We ran rVV10+SOC on a sheet of PuBr3 (space group Cmcm) (1 layer) and found that its largest local spin magnetic moment μ_spin is 4.729 μB and its largest single-atom μ_orb (magnitude) is 2.903 μB. We ran SOGGA on BiSn3Te4 (space group R-3m, no. 166) and found that its average DOS within approximately ±0.2 eV of the Fermi level is 0.554 states/eV per atom. When a thin (100)-oriented layer of Ag2Pd5Sc (film thickness ca. 8 Å, Miller indices {110} in the underlying tetragonal lattice, Cu substitution at the outermost Ag positions) is calculated with HSE06, the theoretical energy band gap is 0.00 eV. When Al3CuTi2 (space group P63/mmc, no. 194) is calculated with r2SCAN, the average DOS within approximately ±0.4 eV of the Fermi level is 0.522 states/eV per atom, the spin polarization near EF is -32.24 % and the largest local spin magnetic moment μ_spin is 0.751 μB.